Calculated properties

compound, symmetry, case, method, remark, result, experiment
SrGa₂SiN₄, "I4̄2m, No. 121", -, PET-MAD-S 1.6 (machine-learned potential), -, frequency of the lowest Γ-point optical mode (negative values denote imaginary frequencies) 178.1 1/cm; average lattice thermal conductivity at 300 K 16.11 W/(m K); κ_ph(300 K) perpendicular to the c axis 18.56 W/(m K); c-axis κ_lat at 300 K 11.21 W/(m K); average lattice thermal conductivity of the isotopically pure crystal at 300 K 16.33 W/(m K), -
SrC₂ (strontium carbide), "P4₂/mnm, No. 136", -, r2SCAN+rVV10, -, frequency of the lowest Γ-point optical mode (negative values denote imaginary frequencies) -79.05 1/cm, -
TaNi2Al, Fm-3m, -, BLYP, -, frequency of the lowest Γ-point optical mode (negative values denote imaginary frequencies) 112.5 1/cm, -
Cs₂TlCl₃, "Immm, No. 71", +1.5% equibiaxial strain in (001), r²SCAN, -, frequency of the lowest Γ-point optical mode (negative values denote imaginary frequencies) -53.83 1/cm, -
Sr₂MnSnO₆, "I4/m, No. 87", +1.2% equibiaxial strain in (001), PET-OMat-S (machine-learned potential), -, frequency of the lowest Γ-point optical mode (negative values denote imaginary frequencies) -75.88 1/cm, -
PbP₂O₆, "C2/m, No. 12", -, r²SCAN, -, frequency of the lowest Γ-point optical mode (negative values denote imaginary frequencies) -547.5 1/cm; one-third of the trace of the high-frequency dielectric tensor 3.130; direction-averaged n(0) 1.769, PbP2O6 (amorphous): refractive index = 1.772 (at 546.1 nm)
Ta₃In, "P4/mmm, No. 123", -, LDA, -, frequency of the lowest Γ-point optical mode (negative values denote imaginary frequencies) 110.3 1/cm, -
Nb3TiMo4, P4/mmm, -, GGA-PBEsol, -, frequency of the lowest Γ-point optical mode (negative values denote imaginary frequencies) 57.74 1/cm, -
ZrHfAlC, P-3m1, -, MACE-MPA-0 (machine-learned potential), -, frequency of the lowest Γ-point optical mode (negative values denote imaginary frequencies) 59.67 1/cm, -
Cd₂Zn₂S₃Se, "Pm, No. 6", -, r²SCAN, -, frequency of the lowest Γ-point optical mode (negative values denote imaginary frequencies) 45.52 1/cm; one-third of the trace of the high-frequency dielectric tensor 5.653; direction-averaged n(0) 2.378, -
YScIn2N4, P4/mmm, -, r²SCAN, doubtful, frequency of the lowest Γ-point optical mode (negative values denote imaginary frequencies) -72.14 1/cm, -
K3Na6As2P, Immm, +3% biaxial strain in the (010) plane, HSE06, -, frequency of the lowest Γ-point optical mode (negative values denote imaginary frequencies) 33.42 1/cm, -
GeS2, P3121, -0.75% biaxial strain in the (0001) plane, r²SCAN, -, frequency of the lowest Γ-point optical mode (negative values denote imaginary frequencies) 61.50 1/cm, -
Ba₂LaNbO₆, "R3̄, No. 148", -0.8% equibiaxial strain in (0001), GGA-PBEsol, -, frequency of the lowest Γ-point optical mode (negative values denote imaginary frequencies) -31.82 1/cm; one-third of the trace of the high-frequency dielectric tensor 4.939; direction-averaged n(0) 2.222; signed birefringence (n_ε − n_ω) -0.028, -
Mn₄Pd₃Cu, "P4/mmm, No. 123", -, GGA-PBEsol, not the ground state, frequency of the lowest Γ-point optical mode (negative values denote imaginary frequencies) 76.71 1/cm, -
Zr₂PdCu₃In₂, "P4̄m2, No. 115", -, MACE-MPA-0 (machine-learned potential), -, frequency of the lowest Γ-point optical mode (negative values denote imaginary frequencies) 38.60 1/cm, -
NbAs₂ (niobium diarsenide), "C2/m, No. 12", +1.5% equibiaxial strain in (001), PET-OMat-S+D3(BJ) (machine-learned potential), -, frequency of the lowest Γ-point optical mode (negative values denote imaginary frequencies) 122.4 1/cm, -
W₂AlC, "P6₃/mmc, No. 194", -0.75% equibiaxial strain in (101̄0), HSE06, -, frequency of the lowest Γ-point optical mode (negative values denote imaginary frequencies) 58.55 1/cm, -
Hg₅S₂Se₂Te, "R3m, No. 160", -, GGA-PBEsol, -, frequency of the lowest Γ-point optical mode (negative values denote imaginary frequencies) 14.82 1/cm, -
PbGeP₂, "I4̄2d, No. 122", -, r²SCAN, -, frequency of the lowest Γ-point optical mode (negative values denote imaginary frequencies) 47.77 1/cm, -
Ca₂SnO₄ (calcium orthostannate), "Pbam, No. 55", +3% equibiaxial strain in (001), GGA-PBEsol, -, frequency of the lowest Γ-point optical mode (negative values denote imaginary frequencies) 98.45 1/cm, -
KHBr₂, "R3̄m, No. 166", -, optPBE-vdW, -, frequency of the lowest Γ-point optical mode (negative values denote imaginary frequencies) 55.03 1/cm, -
Al₄NP₂As, "Pmm2, No. 25", "uniaxially strained by +1% along [001], zero transverse strain", GGA-PBEsol, -, frequency of the lowest Γ-point optical mode (negative values denote imaginary frequencies) 89.40 1/cm, -
SrCaCuGa, "R3m, No. 160", -, GGA-PBEsol, -, frequency of the lowest Γ-point optical mode (negative values denote imaginary frequencies) 86.62 1/cm; phonon-limited in-plane resistivity ρ_ab at 300 K 32.49 μΩ·cm; 300 K lattice-scattering resistivity along c 41.25 μΩ·cm; electron-phonon interaction constant lambda 0.373; mean free path of electrons at 300 K 5.929 nm, -
CaMn2P2, P-3m1, "+1.5% uniaxial strain along [0001], other dimensions held", SevenNet-l3i5 (machine-learned potential), -, frequency of the lowest Γ-point optical mode (negative values denote imaginary frequencies) 134.7 1/cm, -
PdCu₂Al₃, "P4/mmm, No. 123", -, GGA-PBEsol, -, frequency of the lowest Γ-point optical mode (negative values denote imaginary frequencies) 99.04 1/cm, -
Al₂Tl₂SSe₃, "P3m1, No. 156", -, LDA, -, frequency of the lowest Γ-point optical mode (negative values denote imaginary frequencies) 33.25 1/cm, -
TaMoCo₆, "P4/mmm, No. 123", -, EAM (force field), -, frequency of the lowest Γ-point optical mode (negative values denote imaginary frequencies) 120.9 1/cm, -
Ba₂ScBiO₆, "R3̄, No. 148", +2% equibiaxial strain in (0001), GGA-PBEsol, -, frequency of the lowest Γ-point optical mode (negative values denote imaginary frequencies) 58.16 1/cm, -
CrNi₂Ag, "P4/mmm, No. 123", at p = 5 GPa, HSE06, -, frequency of the lowest Γ-point optical mode (negative values denote imaginary frequencies) 105.6 1/cm, -
Mo₄WRu₃, "P4/mmm, No. 123", -, MACE-MPA-0 (machine-learned potential), -, frequency of the lowest Γ-point optical mode (negative values denote imaginary frequencies) -60.52 1/cm, -
Ni₃In₂Ge, "P6/mmm, No. 191", -, r²SCAN, -, frequency of the lowest Γ-point optical mode (negative values denote imaginary frequencies) -32.17 1/cm, -